Computed values

We ran PBE on Au4CaY3 [Im-3m] and found that its energy of formation is -0.86 eV/atom.
As measured, BaPtCl6 (phase not stated) has a formation enthalpy of -286.8 kcal/mol (298 K). When BaPtCl6 (barium chloroplatinate) [R-3] is calculated with r2SCAN, the energy of formation is -1.47 eV/atom.